crystal, case, method, remark, result
aqueous cleavage of the Si-O bond of Si(OH)3-OH by acetic acid, "explicit solvation by 3 further H2O, 1 mol dm⁻³ etchant, by an associative mechanism", r2SCAN-D4/SMD//B3LYP-D4, "this method missed its lab check; no saddle was found, so a constrained structure stands in for it", free energy of the Si–O bond-forming transition state TS1 relative to the isolated reactants at 25 °C 56.5 kJ/mol
Si–Si bond rupture in aqueous medium with F⁻ as the etching species (silicon represented by the cluster SiF₃–SiH₂SiH₃), "explicit solvation by 3 further H2O, 1 mol dm⁻³ etchant, by an associative mechanism", ωB97M-V/SMD//B3LYP-D4, "this method missed its lab check; no saddle was found, so a constrained structure stands in for it", free energy of the Si–F bond-forming transition state TS1 relative to the isolated reactants at 25 °C 23.3 kJ/mol
oxidation of the Ge–Si bond in SiGe (modeled by the cluster GeH₂(OH)-SiH₃) by H₂O₂ combined with HF in aqueous solution, "multi-step oxidation pathway, 3 extra explicit waters, 1 mol L⁻¹ pre-associated etchant", r2SCAN-D4/SMD//B3LYP-D4, "this method missed its lab check; no saddle was found, so a constrained structure stands in for it", free energy of the Si–F bond-forming transition state TS1 relative to the isolated reactants at 25 °C 71.4 kJ/mol
NH₃-promoted aqueous hydrolysis of SiF₃-H at the Si-H bond, "explicit solvation by 3 further H2O, 1 mol dm⁻³ etchant, by an associative mechanism", LC-ωPBE-D3(BJ)/SMD//B3LYP-D4, "this method missed its lab check; no saddle was found, so a constrained structure stands in for it; in ωB97M-V/SMD it lies below a neighboring minimum, so is no barrier from that side", Gibbs free energy of the first transition state (Si-O bond formation and 2 H transfers) relative to the separated reactants at 25 °C 32.9 kJ/mol
the aqueous cleavage of the Ge-Si bond of Ge(SiH3)(OH)F-SiH3 (a cluster model of SiGe) by water, "3 further explicit waters, in pure water, associative path", ωB97M-V/SMD//B3LYP-D4, "this method missed its lab check; in ωB97M-V/SMD it lies below a neighboring minimum, so is no barrier from that side", Gibbs free energy of the first transition state (Ge-O bond formation and 2 H transfers) relative to the separated reactants at 25 °C 61.6 kJ/mol; free energy of the third transition state (2 hydrogen transfers) relative to the isolated reactants at 25 °C 151.4 kJ/mol
wet-etch step in which aqueous NH₂O⁻ cleaves GeH₃-H at the Ge-H bond, "3 more waters included explicitly, 1 mol dm⁻³ etchant, proceeds directly with no adduct", r2SCAN-D4/SMD//B3LYP-D4, "this method missed its lab check; no saddle was found, so a constrained structure stands in for it", "Gibbs free energy change from the isolated reactants to the first transition state, where the germanium–oxygen bond forms and the germanium–hydrogen bond breaks, at 25 °C 122.6 kJ/mol"
"aqueous cleavage of the In-O bond of In(OH)2(H2O)-OSn(OH)3 (a cluster model of an oxide of In, Ga, Zn or Sn, such as IGZO or ITO) by F⁻", "1 M etchant, 3 more waters treated explicitly, bond from the metal to the incoming group forms first", PBE0-D3(BJ)/SMD//B3LYP-D4, "this method missed its lab check; includes the metal's uptake of water; the metal may hold too few waters; forms with a further bridge, which can be much lower, were left out", "free energy of the In–F bond-forming transition state TS1 relative to the isolated reactants at 25 °C -42.6 kJ/mol; Gibbs free energy of the intermediate (bond intact, new non-water ligand on the metal) relative to the separated reactants at 25 °C -80.7 kJ/mol"
"cleavage of the Si(OH)F-Si back bond (the Si-Si bond) by water with H₃PO₄ as helper on an edge of a ten-atom Si cluster capped with H, representing a Si(100) face, in aqueous solution", "explicit solvation by 3 further H2O, 1 mol dm⁻³ etchant, by an associative mechanism", LC-ωPBE-D3(BJ)/SMD//B3LYP-D4, "this method missed its lab check; in ωB97M-V/SMD it lies below a neighboring minimum, so is no barrier from that side", "ΔG‡(TS1) vs. separated reactants (Si–O formation + H transfer, 25 °C) 70.2 kJ/mol"
wet-chemical oxidation of the Si-H bond in a Si(SiH₃)₂F-H cluster representing silicon by aqueous ClO⁻, "microsolvated by 3 additional H2O, c(etchant) = 1 mol/L, oxidation in multiple steps", LC-ωPBE-D3(BJ)/SMD//B3LYP-D4, "this method missed its lab check; no saddle was found, so a constrained structure stands in for it", free energy of the Si–O bond-forming transition state TS1 relative to the isolated reactants at 25 °C 42.4 kJ/mol
Si–O bond cleavage in SiF₃-OSi(OH)₃ (a cluster model of SiO₂) by OH⁻ in aqueous solution, "explicit solvation by 4 further H2O, 1 mol dm⁻³ etchant, by an associative mechanism", PBE0-D3(BJ)/SMD//B3LYP-D4, this method missed its lab check; the vibrations don't confirm a saddle, free energy of the Si–O bond-forming transition state TS1 relative to the isolated reactants at 25 °C -18.4 kJ/mol
Ge–Ge bond rupture on HF₂⁻ attack in aqueous medium (germanium represented by the cluster Ge(OH)F₂–GeH₃), "explicit solvation by 3 further H2O, 1 mol dm⁻³ etchant, by an associative mechanism", ωB97M-V/SMD//B3LYP-D4, "this method missed its lab check; no saddle was found, so a constrained structure stands in for it", free energy of the Ge–F bond-forming transition state TS1 relative to the isolated reactants at 25 °C 27.1 kJ/mol
aqueous cleavage of the Si-Cl bond of Si(SiH3)3-Cl (a cluster model of silicon after a halogen's etch) by HO2⁻ (keeping its O-O bond), "explicit solvation by 3 further H2O, 1 mol dm⁻³ etchant, by an associative mechanism", LC-ωPBE-D3(BJ)/SMD//B3LYP-D4, "this method missed its lab check; no saddle was found, so a constrained structure stands in for it", free energy of the Si–O bond-forming transition state TS1 relative to the isolated reactants at 25 °C 19.3 kJ/mol
"SiF₃-Si(SiH₃)₂GeH₃/HF₂⁻ etch reaction (SiGe cluster model, Si-Si bond breaking, aqueous)", "explicit solvation by 3 further H2O, 1 mol dm⁻³ etchant, by an associative mechanism", r2SCAN-D4/SMD//B3LYP-D4, "this method missed its lab check; no saddle was found, so a constrained structure stands in for it", free energy of the Si–F bond-forming transition state TS1 relative to the isolated reactants at 25 °C 22.1 kJ/mol
the aqueous cleavage of the Si-O bond of Si(OSiH3)(OH)2-OH (a cluster model of SiO2) by water (helped by H3PO4), "3 further explicit waters, etchant at 1 mol/L, associative path", ωB97M-V/SMD//B3LYP-D4, "this method missed its lab check; in ωB97M-V/SMD it lies below a neighboring minimum, so is no barrier from that side", "ΔG‡(TS1) vs. separated reactants (Si–O formation + H transfer, 25 °C) 69.2 kJ/mol; relative Gibbs energy of TS2 at 25 °C (Si-O cleavage and 2 H transfers, separated reactants set to zero) 79.0 kJ/mol"
H₂O₂-mediated oxidation of the Si-Si bond of SiH₃-SiH₃ (cluster model for Si) in water, "microsolvated by 4 additional H2O, c(etchant) = 1 mol/L, oxidation in multiple steps", PBE0-D3(BJ)/SMD//B3LYP-D4, "this method missed its lab check; in ωB97M-V/SMD it lies below a neighboring minimum, so is no barrier from that side", Gibbs free energy of the first transition state (Si-O bond formation and 2 H transfers) relative to the separated reactants at 25 °C 81.0 kJ/mol
aqueous cleavage of the Si-Si bond of Si(OH)-Si across the dimer of a nine-atom cage cut from Si(100) and capped with H (a cluster model of silicon) by F⁻, "explicit solvation by 3 further H2O, 1 mol dm⁻³ etchant, by an associative mechanism", LC-ωPBE-D3(BJ)/SMD//B3LYP-D4, this method missed its lab check, free energy of the Si–F bond-forming transition state TS1 relative to the isolated reactants at 25 °C 50.8 kJ/mol
Si–O bond cleavage in SiF₃-OSi(OH)₃ (a cluster model of SiO₂) by HF₂⁻ in aqueous solution, "explicit solvation by 4 further H2O, 1 mol dm⁻³ etchant, by an associative mechanism", ωB97M-V/C-PCM//B3LYP-D4, "this method missed its lab check; in ωB97M-V/SMD it lies below a neighboring minimum, so is no barrier from that side", "ΔG‡(TS1) vs. separated reactants (Si–F formation + H transfer, 25 °C) 6.5 kJ/mol; G(TS3, H transfer) − G(isolated reactants) at 25 °C -38.6 kJ/mol"
"aqueous oxidation of the Si-Si bond of Si(OH)-Si at a corner of a ten-atom cage cut from silicon and capped with H, as on a (111) face (a cluster model of silicon) by H2SO5", "multi-step oxidation pathway, 3 extra explicit waters, 1 mol L⁻¹ pre-associated etchant", ωB97M-V/SMD//B3LYP-D4, "this method missed its lab check; in ωB97M-V/SMD it lies below a neighboring minimum, so is no barrier from that side", Gibbs free energy of the first transition state (Si-O bond formation and 2 H transfers) relative to the separated reactants at 25 °C 81.3 kJ/mol
the aqueous cleavage of the Si-Si bond of SiH(OH)2-SiH3 (a cluster model of silicon) by OH⁻ with N(CH3)4⁺, "3 further explicit waters, etchant at 1 mol/L, its parts already together, associative path", r2SCAN-D4/SMD//B3LYP-D4, "this method missed its lab check; no saddle was found, so a constrained structure stands in for it", free energy of the Si–O bond-forming transition state TS1 relative to the isolated reactants at 25 °C 20.8 kJ/mol
aqueous cleavage of the Si-Si bond of SiF3-SiH2PH2 (a cluster model of phosphorus-doped silicon) by F⁻, "explicit solvation by 3 further H2O, 1 mol dm⁻³ etchant, by an associative mechanism", DLPNO-CCSD(T)/CBS//B3LYP-D4 plus ωB97M-V/SMD solvation, "this method missed its lab check; no saddle was found, so a constrained structure stands in for it", free energy of the Si–F bond-forming transition state TS1 relative to the isolated reactants at 25 °C 29.8 kJ/mol
aqueous-phase reaction of HF₂⁻ with Si(SiH₃)F₂-SiH₃ (Si cluster model) that breaks the Si-Si bond, "etchant at 1 mol/L, no additional explicit waters, associative path", r2SCAN-D4/SMD//B3LYP-D4, "this method missed its lab check; no saddle was found, so a constrained structure stands in for it; in ωB97M-V/SMD it lies below a neighboring minimum, so is no barrier from that side; with so few waters the separated reactants lie too high, so the etchant seems too reactive", free energy of the Si–F bond-forming transition state TS1 relative to the isolated reactants at 25 °C 17.5 kJ/mol
Si–O bond cleavage in SiF₃-OSiH₃ (a cluster model of SiO₂) by HF₂⁻ in aqueous solution, "etchant at 1 mol/L, no additional explicit waters, associative path", DLPNO-CCSD(T)/CBS//B3LYP-D4 plus ωB97M-V/SMD solvation, "this method missed its lab check; no saddle was found, so a constrained structure stands in for it; with so few waters the separated reactants lie too high, so the etchant seems too reactive", free energy of the Si–F bond-forming transition state TS1 relative to the isolated reactants at 25 °C 19.6 kJ/mol
In-As hydrolysis step in acidic wet etching of InAs (modeled by the In(OH)₂(H₂O)-AsH₂ cluster) with aqueous H₃O⁺, "explicit solvation by 3 extra waters, 1 molar etchant, hydrolytic mechanism", r2SCAN-D4/SMD//B3LYP-D4, this method missed its lab check; includes the metal's uptake of water; the metal may hold too few waters, "Gibbs free energy of TS1 relative to the separated reactants (3 H transfers) at 25 °C 43.1 kJ/mol; Gibbs free energy of the intermediate (bond intact, no new ligand other than water on the metal) relative to the separated reactants at 25 °C -5.0 kJ/mol; Gibbs free energy of TS2 (In–As bond cleavage) relative to the separated reactants at 25 °C 17.4 kJ/mol; relative free energy of the product complex (PC) at 25 °C, with the sum of the isolated reactants set to zero 2.8 kJ/mol"
Si-Cl cleavage reaction between the HF₂⁻ anion and halogen-etched silicon in aqueous media (cluster model: Si(SiH₃)₃-Cl), "explicit solvation by 6 further H2O, 1 mol dm⁻³ etchant, by an associative mechanism", LC-ωPBE-D3(BJ)/SMD//B3LYP-D4, "this method missed its lab check; no saddle was found, so a constrained structure stands in for it", "ΔG‡(TS1) vs. separated reactants (Si–F formation + H transfer, 25 °C) 44.2 kJ/mol; Gibbs free energy of TS2 (Si–Cl bond cleavage) relative to the separated reactants at 25 °C 4.7 kJ/mol"
oxidative attack of aqueous H₂SO₅ on the Si–C bond of the Si(OH)₂F-CH₃ cluster used to model a low-κ organosilicate, "multi-step oxidation pathway, 3 extra explicit waters, 1 mol L⁻¹ pre-associated etchant", PBE0-D3(BJ)/SMD//B3LYP-D4, "this method missed its lab check; in ωB97M-V/SMD it lies below a neighboring minimum, so is no barrier from that side", Gibbs free energy of the first transition state (Si-O bond formation and 2 H transfers) relative to the separated reactants at 25 °C 57.7 kJ/mol
reaction of H₃PO₄ with HfF₃–OHf(OH)₃ (model compound for HfO₂) that cleaves the Hf–O linkage in aqueous solution, "1 M etchant, 3 more waters treated explicitly, bond from the metal to the incoming group forms first", ωB97M-V/C-PCM//B3LYP-D4, "this method missed its lab check; in ωB97M-V/SMD it lies below a neighboring minimum, so is no barrier from that side; includes the metal's uptake of water; the metal may hold too few waters; forms with a further bridge, which can be much lower, were left out", free energy of the Hf–O bond-forming transition state TS1 relative to the isolated reactants at 25 °C -146.9 kJ/mol
cleavage of the Si–H bond in the Si(GeH₃)₃–H cluster model of SiGe by NH₂O⁻ in aqueous solution, "explicit solvation by 3 further H2O, 1 mol dm⁻³ etchant, by an associative mechanism", PBE0-D3(BJ)/SMD//B3LYP-D4, this method missed its lab check; the vibrations don't confirm a saddle, free energy of the Si–O bond-forming transition state TS1 relative to the isolated reactants at 25 °C 38.6 kJ/mol
"aqueous cleavage of the Si-H bond of Si-H at a corner of a ten-atom cage cut from silicon and capped with H, as on a (111) face (a cluster model of silicon) by F⁻ with NH4⁺", "microsolvated by 3 additional H2O, c(preassociated etchant) = 1 mol/L, associative path", ωB97M-V/SMD//B3LYP-D4, "this method missed its lab check; no saddle was found, so a constrained structure stands in for it; in ωB97M-V/SMD it lies below a neighboring minimum, so is no barrier from that side", free energy of the Si–F bond-forming transition state TS1 relative to the isolated reactants at 25 °C 54.6 kJ/mol
neutral hydrolysis of the Ge–N bond of GeF₃-NHGe(OH)₃ (a model cluster for the oxidized germanium nitride surface) in water, "+3 explicit H2O, pure H2O, associative", LC-ωPBE-D3(BJ)/SMD//B3LYP-D4, "this method missed its lab check; no saddle was found, so a constrained structure stands in for it", free energy of the Ge–O bond-forming transition state TS1 relative to the isolated reactants at 25 °C 18.0 kJ/mol
the aqueous oxidation of the Si-C bond of Si(OH)2F-CH3 (a cluster model of a low-k organosilicate) by peracetic acid, "3 further explicit waters, etchant at 1 mol/L, multistep oxidation", r2SCAN-D4/SMD//B3LYP-D4, "this method missed its lab check; in ωB97M-V/SMD it lies below a neighboring minimum, so is no barrier from that side", "ΔG‡(TS1) vs. separated reactants (Si–O formation + H transfer, 25 °C) 53.4 kJ/mol"
"the aqueous cleavage of the In-O bond of In(OH)2(H2O)-OGa(OH)2(H2O) (a cluster model of an oxide of In, Ga, Zn or Sn, such as IGZO or ITO) by H3PO4", "3 further explicit waters, etchant at 1 mol/L, a path on which the metal first binds the new group", ωB97M-V/C-PCM//B3LYP-D4, "this method missed its lab check; includes the metal's uptake of water; the metal may hold too few waters; forms with a further bridge, which can be much lower, were left out", "free energy of the In–O bond-forming transition state TS1 relative to the isolated reactants at 25 °C -81.3 kJ/mol; Gibbs free energy of the intermediate (bond intact, new non-water ligand on the metal) relative to the separated reactants at 25 °C -120.7 kJ/mol; Gibbs free energy of TS2 (In–O bond cleavage) relative to the separated reactants at 25 °C -81.3 kJ/mol; relative free energy of the product complex (PC) at 25 °C, with the sum of the isolated reactants set to zero -113.7 kJ/mol"
Si–Si backbond rupture by NH₂O⁻ in an aqueous medium at a Si(100) site modeled as SiHF-Si on an edge of a Si10 cage with H termination, "explicit solvation by 3 further H2O, 1 mol dm⁻³ etchant, by an associative mechanism", ωB97M-V/SMD//B3LYP-D4, "this method missed its lab check; no saddle was found, so a constrained structure stands in for it", free energy of the Si–O bond-forming transition state TS1 relative to the isolated reactants at 25 °C 19.3 kJ/mol